DFT results

Q: What does r2SCAN give for N_O in amorphous In-Ga-Zn-O (In:Ga:Zn = 5:1:3) (charge +1, as N bonded to an O, with O bonded to In at 2.17 Å, In at 2.21 Å, and N bonded to Zn at 1.91 Å, Zn at 1.91 Å, Zn at 1.93 Å) (remark: a learned potential made the glass)?
A: The O-N bond length is 1.454 Å, the highest harmonic wavenumber of the defect's atoms, with the host held is 920 cm-1, the Bader charge of that O is -0.86 e and the Bader charge of that N is -0.83 e.